Calculated properties

Calculations on orthorhombic AgI (Cmcm, #63) with r2SCAN+rVV10 yield a magnetic moment per atom of 0.00 Bohr magnetons per atom.

Calculations on orthorhombic MnFe₂Co₃ (Cmmm, #65) with r²SCAN yield a mean atomic volume of 11.5 Å³ per atom.

Calculations on RbLaMg7As6 (R3) with r2SCAN with spin-orbit coupling yield a CBM spin splitting (r2SCAN) of 0.000 meV, a r2SCAN Rashba coefficient αR at the CBM of 0.01 eV Å and a valley splitting at the valence band maximum (r2SCAN) of 0.000 meV.

Calculations on tetragonal NiRh₃As₂ (P4̄m2, #115) with GGA-PBE yield a modulus of rigidity (G) of 52 GPa and a Young's modulus E of 143 GPa.

With r²SCAN, we obtain for Mn2FeCo3Sb3 (Imm2) a formation energy per atom of -0.10 eV per atom.

With G0W0 from r2SCAN, we obtain for LaBO3 (R-3c) a smallest vertical quasi-particle gap at the G₀W₀ level with an r²SCAN reference of 7.07 eV and a minimum direct gap minus fundamental gap from G0W0 on top of r2SCAN of 0.00 eV.

Calculations on Cs2AgTeBr6 (I4/mmm) with r2SCAN+rVV10 yield a formation energy per atom of -1.08 eV per atom.

With r2SCAN+U, we obtain for triclinic FeB₂O₄ (P1̄, #2) a computed Eg of 3.29 eV.

With r2SCAN+U, we obtain for monoclinic Ca₂FeCrO₆ (P2₁/c, #14) a mean atomic volume of 10.8 Å³ per atom.

Calculations on orthorhombic Ba₆NiHgSn (Immm, #71) with r²SCAN yield a maximum local magnetic moment of 0.33 μB.

Measurements on HfGeTe4 (Cmc21) find a density of 7.35 g/cm³ (orthorhombic, 113 K, X-ray density). With r2SCAN+rVV10, we obtain for orthorhombic HfGeTe₄ (Cmc2₁, #36) a density of 7.10 g/cm^3, a signed distance to the hull of all other phases (positive above) of -14 meV/atom and a cohesive energy per atom of 3.99 eV per atom.

With r²SCAN, we obtain for orthorhombic Tm₂Au (Pnma, #62) (remark: 4f moments left out) a magnetic moment per atom of 0.00 Bohr magnetons per atom.